Compound	Symmetry	Case	experiment	Method	Result
GaP	-	(110) slab, 17.3 Å thin film	surface energy 1.5 J/m² (single crystal, (110) face, indentation bend fracture)	PBE+D3(BJ)	surface formation energy 1.02 J m-2
MgZn₅O₆	P1, no. 1	-	-	PBE	computed width of the largest electronic gap close to EF 1.058 eV; computed energy gap between occupied and unoccupied states 1.058 eV